| Formula | Symmetry | Case | Method | WF [eV] |
|---|---|---|---|---|
| ordered Hf₀.₈Zr₀.₂C | No. 87 | (110) slab, film 10.3 angstroms in thickness | HSEsol | 3.85 |
| ordered Hf₁.₅Zr₀.₅Rh | No. 123 | (110) slab, film 9.2 angstroms in thickness | BEEF-vdW | 4.00 |
| BaInPdSn₂ | No. 107 | (100) slab, film 4.8 angstroms in thickness | LDA | 3.45 |
| Co₂Ge₂ScZn | No. 164 | (11-20) slab, film 5.9 angstroms in thickness | r²SCAN | 4.49 |
| NiPdSn₄ | No. 14 | (010) slab, film 3.5 angstroms in thickness | HSE06 | 4.25 |
| Ge₂HfNi₃ | No. 194 | (10-10) slab, film 3.5 angstroms in thickness | PBEsol | 4.58 |
| Rh₃W | No. 59 | (100) slab, film 10.8 angstroms in thickness | HLE17 | 5.47 |
| IrLaSn₃ | No. 107 | (100) slab, film 4.8 angstroms in thickness | optPBE-vdW | 4.15 |